Calculations on rock-salt tantalum monocarbide (+3% [111] uniaxial strain) with PBEsol (remark: without LO-TO splitting) yield a highest Γ-point phonon frequency of 548 1/cm.

Calculations on cubic Laves phase NbCo₂ with HSE06 (remark: without LO-TO splitting) yield a highest Γ-point phonon frequency of 386 1/cm.

With GFN1-xTB (tight binding), we obtain for Al₃PAs₂ in I-4m2, no. 119 (-0.8% (110) biaxial strain) (remark: without LO-TO splitting) a highest Γ-point phonon frequency of 403 1/cm.

Calculations on InAl4N5 in Imm2 with PET-OMat-S (machine-learned potential) (remark: without LO-TO splitting) yield a highest Γ-point phonon frequency of 758 1/cm.